Formula, Case, Theory, Remark, Result
bare W(110) surface, "reaction MoO2(acac)2 → C10H13MoO6* + H* (by C-H scission; MoO2(acac)2 = bis(acetylacetonato)dioxomolybdenum) at a full inhibitor layer of acetylacetone (enol) (bound by Hacac → C5H7O2* + ½ H2; 2.7 per nm²), 1.48 nm² supercell, gas pressure 10 Pa", transition-state theory on rev-vdW-DF2//r2SCAN+rVV10, not checked against measurements; with estimated vibrations, "log10 of the surface reaction rate constant relative to the adsorbed state, k in s⁻¹, T = 250 °C -3.1"
bare TiN(100) slab, "reaction RuCpEt(CO)2 → C9H9O2Ru* + H* (by C-H scission, with the H going to the surface's N; RuCpEt(CO)2 = dicarbonyl(cyclopentadienyl)(ethyl)ruthenium), 1.16 nm² supercell", rev-vdW-DF2//r2SCAN+rVV10, r2SCAN+rVV10 missed its lab check on barriers, surface reaction barrier starting from the adsorbed state 1.43 eV; ETS relative to the separated reactants 0.15 eV
"Mo(110), with half a layer of O in threefold hollows (2×1)", "reaction Hf(NMe2)4 → HfC6H18N3* + C2H6N* (Hf(NMe2)4 = tetrakis(dimethylamido)hafnium) at a full inhibitor layer of aniline (bound by aniline → C6H6N* + ½ H2; 3.9 per nm²), less one molecule per cell,, 1.82 nm² cell, gas at 10 Pa", transition-state theory on rev-vdW-DF2//r2SCAN+rVV10, "not checked against measurements; from a constrained structure, not a true saddle; the inhibitors move aside, over an unknown barrier; the product can fall back, so it assumes a further step that takes 1 s; the top may be a constrained point on the way into the layer; with estimated vibrations", "base-10 logarithm of the per-site net rate in s⁻¹ at 150 °C, assuming no competing reactions -25.6; base-10 logarithm of the per-site net rate in s⁻¹ at 250 °C, assuming no competing reactions -24.6; base-10 logarithm of the per-site net rate in s⁻¹ at 350 °C, assuming no competing reactions -24.0"
unpassivated a-HfO2 slab without adsorbates, "reaction Ru(tmm)(CO)3 → Ru(tmm)(CO)2* + CO (Ru(tmm)(CO)3 = tricarbonyl(trimethylenemethane)ruthenium) at a full inhibitor layer of butanethiol (bound by BuSH → C4H9S* + H*; 0.8 per nm²), 1.19 nm² supercell", ωB97M-V//r2SCAN+rVV10, not checked against measurements; one patch of a glass that a learned potential made, reaction energy from the separated reactants to the adsorbed products -0.14 eV; reaction energy from the separated reactants to the separated products 0.33 eV
bare Ru(0001), "reaction Ru(tmm)(CO)3 → Ru(tmm)(CO)2* + CO* (Ru(tmm)(CO)3 = tricarbonyl(trimethylenemethane)ruthenium) at a full inhibitor layer of acetone (bound by acetone → C3H5O* + ½ H2; 4.4 per nm²), less one molecule per cell,, 1.57 nm² cell", r2SCAN+rVV10, "not checked against measurements; the inhibitors move aside, over an unknown barrier", reaction energy from the separated reactants to the adsorbed products -1.93 eV
wurtzite CoO(0001) with 5.7 bridging OH per nm² (a model of cobalt's native oxide), "reaction O-H* + Ru(tmm)(CO)3 → O-Ru(CO)3(tmm·H)* (Ru(tmm)(CO)3 = tricarbonyl(trimethylenemethane)ruthenium) at a full inhibitor layer of aniline (bound by aniline + OH* → C6H6N* + H2O; 3.6 per nm²), less one molecule per cell,, 1.40 nm² cell", rev-vdW-DF2//r2SCAN+rVV10, not checked against measurements; its electronic state is in doubt; other bonds change too; this method nearly closes the oxide's gap, reaction energy from the separated reactants to the adsorbed products 0.15 eV
Si(110):H with one Si–H bond per top-layer atom, "reaction Si-H* + HfCp(NMe2)3 → Si-Hf(C5H5)(NMe2)2* + HNMe2 (HfCp(NMe2)3 = (cyclopentadienyl)tris(dimethylamido)hafnium), 1.25 nm² supercell, gas pressure 10 Pa", transition-state theory on ωB97M-V//r2SCAN+rVV10, r2SCAN+rVV10 missed its lab check on sticking probabilities; a higher saddle may lie on the way, "base-10 logarithm of the per-site net rate in s⁻¹ at 150 °C, assuming no competing reactions -5.3; base-10 logarithm of the per-site net rate in s⁻¹ at 250 °C, assuming no competing reactions -4.8; base-10 logarithm of the per-site net rate in s⁻¹ at 350 °C, assuming no competing reactions -4.5; base-10 logarithm of the per-site net rate in s⁻¹ at 450 °C, assuming no competing reactions -4.2"
bare Pt(111), "reaction Ru(dmpd)2 → C14H21Ru* + H* (by C-H scission; Ru(dmpd)2 = bis(2,4-dimethylpentadienyl)ruthenium), 1.07 nm² cell, gas at 10 Pa", transition-state theory on optB88-vdW//r2SCAN+rVV10, r2SCAN+rVV10 missed its lab check on sticking probabilities; a higher saddle may lie on the way; its electronic state is in doubt, log10 of the backward rate constant (s⁻¹) at 250 °C 6.7; log10 of the probability of reaction per gas-surface collision at 250 °C 0.0